Simulation summary

## In₂Ni₃Ca in P6/mmm
DFT (LDA) results
volume: 16.5 Å³/atom